DFT results

1. fergusonite NbLuO4 (C2/c): r2SCAN energy above the hull (EAH) 0.0 meV atom⁻¹, cohesive energy of the solid 7.11 eV per atom, theoretical density 7.75 g/cm³